Ni2LaSi2 in I4/mmm; DFT-r2SCAN; ρ_ph(300 K) along the best-conducting direction (r2SCAN, SOC-corrected where applicable) 19.10 micro-ohm cm
La5SbTe4 in I4/m, spin-orbit: if heavy; derived from Eliashberg theory (on r²SCAN's linear response, with PBEsol's spin-orbit correction); thermodynamic critical field H_c at 0 K 0 mT
orthorhombic barium orthosilicate; HSE06, with r²SCAN's spin-orbit correction; computed photodiode band gap 6.42 eV
Ga3MnMg2 in Cmcm; DFT-r2SCAN; formation energy -0.20 eV atom⁻¹